Calculated properties

crystal	system	method	remark	result
amorphous-phase Si4O5N2	reaction Si-O + HF → Si-F + H-O of one molecule with one Si-O bond, single site chosen for a low-energy transition state: bond length 1.64 Å, Si under attack with 3 O and 1 N neighbors, departing O with 2 Si neighbors and a bond angle of 94°	PBE0-D3(BJ) on r2SCAN+rVV10 geometries	the same calculation in r2SCAN+rVV10 missed its lab check on reaction energies; a learned potential made the glass	reaction energy (from the free gas and the empty glass, negative if favourable) -1.05 eV
the reaction SiHF2* → SiF2* + H* on Mo(110)	-	optB88-vdW//rev-vdW-DF2	not checked against measurements	reaction energy (each species adsorbed separately) -0.09 eV
non-crystalline HfO2 with 6.7 surface OH groups per square nanometer	reaction O-H* + InMe3 → O-InMe2* + CH4 (InMe3 = trimethylindium), A = 1.19 nm² per cell	ωB97M-V//r2SCAN+rVV10	not checked against measurements; one patch of a glass that a learned potential made	reaction energy (from the separated reactants to the adsorbed products) -1.92 eV; reaction energy (from the separated reactants to the separated products) -1.80 eV; desorption energy of the gaseous product 0.12 eV
reaction Ir(C2H4)2(Cp)* → Ir(C2H4)2* + (Cp)* on Ir(111)	-	rev-vdW-DF2	this method puts whole depositions too far uphill	reaction energy (each species adsorbed separately) -2.73 eV